Calculated properties

Formula  Case  Functional  Remark  Forward activation energy [eV]  Reverse barrier [eV]  Reaction energy, ΔE [eV]
dangling bond of a carbon antisite (top-layer silicon site, bonded to three carbon atoms) near the polar-face 4H-SiC–SiO₂ interface of model 4  0.9 Å into the 4H-SiC from interface 1, the Si face, (0001), of 4H-SiC against SiO2, total charge 0, reaction: C• + H2O → C-OH + H  DFT-r2SCAN  one path at one site in one model; not checked against measurements  2.27  0.71  1.56